Q: What does PET-OMat-S (machine-learned potential) give for Se substituting for Cl (next to 1 Li) in Cs₂LiInCl₄ (P4mm) (1 out of 16)?
A: The substitution energy is 3.27 eV.